DFT results

crystal	space group	case	method	remark	surface energy [J/m2]
Cs3Bi2V3O12	P63	(0001) surface	r2SCAN	perhaps lowered by a distortion	0.3
O4 Se1 Te1	P4$_{2}$/m, tetragonal	(201)-oriented surface	r2SCAN+rVV10	-	0.5
Co7 Mn1	Im-3m, cubic	(110)-oriented surface	r2SCAN	-	2.4
Bi2 Fe1 Ga1 O6	R3, rhombohedral	(02-21)-oriented surface	r2SCAN+U	-	0.9
Ba2 Pd1	P-3m1, trigonal	(01-13)-oriented surface	r2SCAN	-	0.3
palmierite-type Ba$_{3}$(PO$_{4}$)$_{2}$	-	(0001)-oriented surface	r2SCAN	-	0.4
Cu2 S4 Si1 Zn1	Pc, monoclinic	(032)-oriented surface	r2SCAN	may be polar	0.5
F12 S2 Si1	R-3m, rhombohedral	(01-12)-oriented surface	r2SCAN+rVV10	perhaps lowered by a distortion	0.1